Simulation summary

Within DD-PBE0 on HSE06 geometries, an In atom occupying a Ga lattice site neighboring a Mg atom occupying a Ga lattice site in monoclinic gallium oxide (charge +1, spin 1, on the Ga site with 6 O at a mean 2.00 Å and the Ga site with 6 O at a mean 2.00 Å, about C1 symmetry, nucleus: Ga with 4 O at 1.81 to 1.92 Å, 1.92 Å from the atom with the most spin) (remark: the isotropic part lacks core polarization) is found to have an isotropic ⁶⁹Ga hyperfine coupling a of -38.7 MHz and an axial ⁶⁹Ga hyperfine coupling b (A∥ = a + 2b) of 1.06 MHz.
Fe on Ga's site next to In on Ga's site in wurtzite GaN in P63mc (charge +1, spin 2, about Cs symmetry, nucleus: Ga with 4 N at 1.93 to 1.96 Å, 3.22 Å from the atom with the most spin, mean of 2 alike) was studied in r2SCAN on HSE06 geometries (remark: the isotropic part lacks core polarization; in a test radical the isotropic part was over 25% off the all-electron value), where its isotropic ⁶⁹Ga hyperfine coupling a equals 12.0 MHz and its axial ⁶⁹Ga hyperfine coupling b (A∥ = a + 2b) equals 1.56 MHz.